PBEsol run on LaZn2SbAs (P4/nmm) finished: compression modulus = 70 GPa
PET-OMat-S (machine-learned potential) run on Sr2AgTl (P21/m), on the lattice of Sr2AgAl (remark: doubtful: it relaxed to a cell whose proportions differ from the given one's by over 8%) finished: compression modulus = 31 GPa
PET-MAD-S 1.6 (machine-learned potential) run on Hf2AuAs4 (No. 115) finished: compression modulus = 112 GPa
PBEsol run on zinc-blende CdSe finished: compression modulus = 52 GPa [experiment: CdSe (wurtzite, P63mc): bulk modulus 53.7 GPa]
MACE-MPA-0 (machine-learned potential) run on MnCo2B4 (Immm) finished: compression modulus = 261 GPa
PET-MAD-S 1.6+D3(BJ) (machine-learned potential) run on MgCd3SeTe3 (No. 160) finished: compression modulus = 42 GPa
r2SCAN run on AgScTe2 (I-42d) finished: compression modulus = 41 GPa
PBEsol run on Sr2PtAuIn12 (No. 139) finished: compression modulus = 54 GPa